| compound | symmetry | case | theory | median speed (heat carriers along the worst direction) [km/s] | median lifetime (heat carriers along the worst direction) [ps] |
|---|---|---|---|---|---|
| NbS2Cl2 | C2/m | at 600 K | r²SCAN+rVV10 | 1.5 | 14 |